Simulation summary

| Compound | Case | Theory | Remark | Core-level O 1s binding energy (from the vacuum level of the adsorbate-free surface, calibrated to one measured line) [eV] | Core-level O 1s binding-energy shift (relative to the substrate's own line) [eV] |
|---|---|---|---|---|---|
| α-cristobalite SiO2(101) with 4.9 single silanols per nm² | O atom (in C6H18N3O3Sn; bonded to O and C; accepting an H bond from O) of the adsorbed product of the step O-Sn(NMe2)3* + O3 → O-Sn(NMe2)2(NMeCH2-OOOH)* (earlier: Sn(NMe2)4 binds at O-H and loses NMe2 as HNMe2), coverage 0.61 per nm² | HSE06 ΔSCF on r2SCAN+rVV10 geometries | its lab check passed, but had no case like this; the product may have lower forms; less sure, as electrons probably drifted into a level that the hole pulls down | 539.45 | 1.50 |